wurtzite ZnO [P63mc], Li on Zn's site next to Si on Zn's site, charge +1, Cs symmetry, local vibrational mode: the 4th highest of 8 found about its light atoms, mostly of atoms other than the defect's Si and Li
functional: r2SCAN
remark: its lab check passed, but had no case like this; further local modes may be missing
harmonic vibrational wavenumber: 771 1/cm
harmonic frequency with the defect's ²⁸Si replaced by ³⁰Si: 770 1/cm

OH-terminated α-cristobalite SiO2(101) with 4.9 single Si-OH groups per nm², band of the C-C stretch of CH bonded to two C and Ru (mixed with the bend of CH bonded to two C and Ru; the higher in wavenumber of 2 such; 2 modes per cell) at the reacting site before the step O-Ru(C5H5)* + H2O → O-Ru(OH)* + CpH (earlier: RuCp2 binds at O-H and loses Cp as CpH), cell area 1.6 nm²
functional: r²SCAN+rVV10
remark: such values missed their lab check in r2SCAN+rVV10
mean harmonic wavenumber weighted by IR intensity: 1370 1/cm
ω_harm (D in place of H): 1343 1/cm

β-Si3N4(0001) with NH2 and NH coverages of 6.0 and 6.0 nm⁻², band of the symmetric C-H stretch of CH2 bonded to two C (one mode per cell) at the reacting site after the step N-H* + Ru(EtCp)(dmpd) → N-Ru(EtCp)* + Hdmpd (dmpd = 2,4-dimethylpentadienyl), cell area 1.5 nm²
functional: rev-vdW-DF2
remark: such values missed their lab check in r2SCAN+rVV10; the product may have lower forms
ω_harm: 2896 1/cm

CuAu-type In0.5Ga0.5As, Te_As–C_As center, In and Ga in alternate (001) planes (the real alloy is mostly random), charge 0, Cs symmetry, local vibrational mode: the highest of 3, mainly a stretch of Ga-C
functional: r2SCAN
harmonic vibrational wavenumber: 574 1/cm
harmonic vibrational frequency (64-site supercell, single k-point): 583 1/cm
harmonic wavenumber ν̃ with the defect's carbon-12 atom replaced by carbon-13: 553 1/cm

beta-Ga2O3 [C2/m], Li on Ga's site next to S on O's site, charge +2, at a 6-fold site of Ga and a 4-fold site of O, C1 but nearly Cs symmetry, local vibrational mode: the 2nd highest of 2, an asymmetric O-S-O stretch
functional: HSE06 at r²SCAN's lattice
remark: its lab check passed, but had no case like this
harmonic vibrational wavenumber: 913 1/cm

adsorbate-free Mo(110), band of the wag of H bonded to Mo and Si (2 modes per cell) at the reacting site after the step SiH2Cl2 → SiH2Cl* + Cl*, cell area 1.1 nm²
functional: PBEsol
remark: such values missed their lab check in r2SCAN+rVV10; the product may have lower forms
mean harmonic wavenumber weighted by IR intensity: 272 1/cm

a-InGaZnO4 surface at a coverage of 6.9 OH/nm², band of the Hf-Cl stretch of Cl bonded to Hf (the higher in wavenumber of 2 such; one mode per cell) at the reacting site before the step O-H* + O-HfCl3* → (O)2HfCl2* + HCl (earlier: HfCl4 binds at O-H and loses Cl as HCl), cell area 1.2 nm²
functional: PBEsol
remark: such values missed their lab check in r2SCAN+rVV10; one small patch, and a learned potential made the glass
ω_harm: 385 1/cm

HfO2 [Pca21], Al on Hf's site next to Si on Hf's site, charge -1, C1 symmetry, local vibrational mode: the highest of 3, mainly a stretch of O-Si
functional: r2SCAN
remark: its lab check passed, but had no case like this
harmonic vibrational wavenumber: 912 1/cm
harmonic frequency with the defect's ²⁸Si replaced by ³⁰Si: 901 1/cm
harmonic LVM frequency with one ¹⁶O located 1.64 Å from the defect Si replaced by ¹⁸O: 900 1/cm

zinc-blende InP [F-43m], O on P's site next to a vacancy of In, charge -2, C3v symmetry, local vibrational mode: the 2nd highest of 2, in a phonon gap
functional: HSE06 at r²SCAN's lattice
remark: its lab check passed, but had no case like this; the cell may be too small
harmonic vibrational frequency (64-site supercell, single k-point): 245 1/cm

3C-SiC [F-43m], O on C's site next to interstitial H, 3C polytype, charge +1, C2v symmetry, local vibrational mode: the 2nd highest of 3
functional: HSE06 at r²SCAN's lattice
harmonic vibrational frequency (90-site supercell, single k-point): 1214 1/cm

OH-terminated α-Al2O3(0001) with 15.3 bridging OH nm⁻², band of the bend of OH bonded to two Al (the highest in wavenumber of 4 such; one mode per cell) at the reacting site after the step O-H* + MoCl5 → O-MoCl4* + HCl, cell area 1.4 nm²
functional: PBEsol
remark: such values missed their lab check in r2SCAN+rVV10; the product may have lower forms
ω_harm: 954 1/cm

A-La2O3, Sr_La–Al_La center, charge -1, C1 but nearly Cs symmetry, local vibrational mode: the 2nd highest of 4, mostly of atoms other than the defect's Al
functional: PBEsol at r²SCAN's lattice
remark: its lab check passed, but had no case like this
harmonic vibrational wavenumber: 638 1/cm

θ-TaN(0001), with a full layer of NH in the places of the next N, band of the N-H stretch of NH bonded to three Ta (12 modes per cell), cell area 0.9 nm²
functional: rev-vdW-DF2
remark: such values missed their lab check in r2SCAN+rVV10; an idealized termination
mean harmonic wavenumber weighted by IR intensity: 3384 1/cm

GaN, Mn_Ga–B_Ga center, charge +2, Cs symmetry, local vibrational mode: the 7th highest of 8 found about its light atoms, in a phonon gap
functional: r2SCAN
remark: its lab check passed, but had no case like this
harmonic vibrational wavenumber: 429 1/cm
harmonic vibrational frequency with the defect's ¹¹B replaced by ¹⁰B: 433 1/cm

H-passivated Ge(100)-2×1 surface made up of H–Ge–Ge–H dimers, gain peak (mostly the N-C stretch of CH2 bonded to C and N; the higher in wavenumber of 2 such) in the infrared difference spectrum (after less before, reacting groups only, field normal to the surface, 20 cm-1 line width) of the step Ge-H* + Hf(NEtMe)4 → Ge-Hf(NEtMe)3* + HNEtMe, cell area 1.3 nm²
functional: r²SCAN+rVV10
remark: the product may have lower forms
ω_harm: 1266 1/cm

H/Si(110) (H-capped everywhere but the reacting site), band of the rock of CH3 bonded to Si (2 modes per cell) at the reacting site after the step SiH3CH3(g) → SiH3* + CH3* (at two bonded surface atoms (bare Si and bare Si)), cell area 1.3 nm²
functional: PBEsol
remark: the product may have lower forms
mean harmonic wavenumber weighted by IR intensity: 746 1/cm

bixbyite In2O3 [Ia-3], O_i–Ti_In center, charge -1, C1 symmetry, local vibrational mode: the 2nd highest of 4, mostly of atoms other than the defect's O
functional: HSE06 at r²SCAN's lattice
remark: its lab check passed, but had no case like this
harmonic vibrational wavenumber: 711 1/cm

adsorbate-free Ir(111), band of the wag of CH2 bonded to C and Ir (mixed with the rock of CH3 bonded to C; 2 modes per cell) at the reacting site after the step ZnEt* → Zn* + Et* (earlier: ZnEt2 dissociates at its bond to Et), cell area 1.0 nm²
functional: r²SCAN+rVV10
remark: such values missed their lab check in r2SCAN+rVV10; noisy force constants; the product may have lower forms
mean harmonic wavenumber weighted by IR intensity: 1160 1/cm
ω_harm (D in place of H): 935 1/cm

AlN, H_i–Y_Al center, charge -1, Cs symmetry, local vibrational mode: the highest of 3, mainly a stretch of Y-H
functional: PBEsol at r²SCAN's lattice
harmonic vibrational wavenumber: 1704 1/cm

bare Ru(0001), band of the skeletal bend at Si bonded to three F and two Ru (mixed with the symmetric Ru-Si stretch of Si bonded to three F and two Ru; the higher in wavenumber of 2 such; one mode per cell) at the reacting site before the step F* + SiF3* → SiF4 (earlier: SiF4 dissociates at its bond to F), 1.0 nm² cell
functional: PBEsol
remark: such values missed their lab check in r2SCAN+rVV10
ω_harm: 429 1/cm

bare MgO(100) surface with no adsorbates, band of the C-H stretch of CH3 bonded to N (the highest in wavenumber of 3 such; 2 modes per cell) at the reacting site after the step SiMe3(NMe2) → SiMe3* + NMe2*, cell area 1.4 nm²
functional: rev-vdW-DF2
remark: such values missed their lab check in r2SCAN+rVV10; the product may have lower forms
mean harmonic wavenumber weighted by IR intensity: 2954 1/cm

adsorbate-free Al(111), band of the rock of CH3 bonded to N (mixed with the antisymmetric deformation of CH3 bonded to N; the highest in wavenumber of 3 such; 4 modes per cell) at the reacting site after the step Hf(NMe2)4 → Hf(NMe2)3* + NMe2*, cell area 1.1 nm²
functional: rev-vdW-DF2
remark: such values missed their lab check in r2SCAN+rVV10; the product may have lower forms
mean harmonic wavenumber weighted by IR intensity: 1228 1/cm